First-principles data

compound & space group & case & theory & result \\
\hline
RbBaCO$_{3}$F & No. 187 & - & r2SCAN & lowest zone-center optical phonon frequency (negative if imaginary) 31.99 1/cm; one-third of the trace of the high-frequency dielectric tensor 2.304; long-wavelength index of refraction (isotropic average) 1.518; double refraction (n$_{e}$ − n$_{o}$) -0.104 \\
SrCa3O8 & P2 & - & PBEsol & longitudinal wave velocity of the polycrystalline aggregate 6.401 km/s; speed of sound (shear waves, polycrystal) 3.430 km/s; θ$_{D}$ from elastic constants 485.1 K \\
LuZrZnCd & No. 139 & - & PET-MAD-S 1.6 (machine-learned potential) & elastic modulus C$_{44}$ 45.27 GPa; Voigt-Reuss-Hill Poisson ratio ν$_{VRH}$ 0.358; longitudinal wave velocity of the polycrystalline aggregate 3.543 km/s; speed of sound (shear waves, polycrystal) 1.668 km/s; θ$_{D}$ from elastic constants 201.7 K \\
Mn$_{2}$AlPd$_{9}$ & No. 164 & - & PBEsol+SOC & DOS within ~0.4 eV of E$_{F}$ 0.858 states/eV per atom; largest single-site spin moment (m$_{max}$) 3.803 Bohr magnetons; max. abs. orbital moment on a single atom 0.010 Bohr magnetons \\
AlSbO$_{3}$ & No. 160 & - & HSE06 & calculated lowest direct bandgap 4.260 eV \\
MnFe$_{2}$Ni$_{3}$ & No. 10 & - & PBEsol & mean atomic volume 10.8 Å^3/atom \\
GeSiC$_{2}$ & No. 115 & (001) biaxial strain, ε$_{∥}$ = +2.4%, ε$_{⊥}$ = 0 & PBE0 & calculated band gap 3.33 eV \\
Au2ZnSiTe4 & I-4 & - & MS0 & formation energy per atom -0.15 eV atom⁻¹ \\
In$_{3}$Al$_{2}$N$_{3}$P$_{2}$ & No. 160 & - & PBEsol & mean atomic volume 17.0 Å^3/atom \\
CsKAg$_{2}$O$_{4}$ & No. 5 & under biaxial strain of -2% in the (001) plane & r2SCAN & mean atomic volume 22.1 Å^3/atom \\
magnesium hexafluorosilicate & No. 225 & - & HSE06 & mean atomic volume 12.3 Å^3/atom \\
LiCdInSe$_{3}$ & No. 8 & - & PBEsol & mean atomic volume 26.5 Å^3/atom \\